VRh$_2$Ni in P4/mmm, No. 123 by GAM => lowest Γ-point phonon frequency excluding acoustic modes (imaginary reported as negative) 158.8 1/cm
Al2In2PAsSb2 in Fmm2, -1% uniaxial strain along [100] by HSE => lowest Γ-point phonon frequency excluding acoustic modes (imaginary reported as negative) 64.26 1/cm
α-Al$_4$SiC$_4$, -0.75% (0001) biaxial strain by PET-OMAD-S (machine-learned potential) => lowest Γ-point phonon frequency excluding acoustic modes (imaginary reported as negative) 78.83 1/cm
Zn$_3$Se$_2$Te in P3m1, No. 156 by Stillinger-Weber (force field) => lowest Γ-point phonon frequency excluding acoustic modes (imaginary reported as negative) 61.53 1/cm
BN in F-43m, +3.6% uniaxial strain along [001] by r²SCAN => lowest Γ-point phonon frequency excluding acoustic modes (imaginary reported as negative) 989.1 1/cm
CsGaSe$_2$ in C2/c, No. 15, at p = 1 GPa by GGA-PBEsol => lowest Γ-point phonon frequency excluding acoustic modes (imaginary reported as negative) 30.52 1/cm, mean electronic dielectric constant ε$_∞$ 4.909, zero-frequency electronic refractive index (directional average) 2.216
ZrTaSi in I4/mmm, No. 139 by PET-MAD-S 1.6 (machine-learned potential) => lowest Γ-point phonon frequency excluding acoustic modes (imaginary reported as negative) 132.4 1/cm
Ti$_3$Ni$_2$Au$_3$ in P$\bar{6}$2m, No. 189 by MACE-MPA-0 (machine-learned potential) => lowest Γ-point phonon frequency excluding acoustic modes (imaginary reported as negative) 70.27 1/cm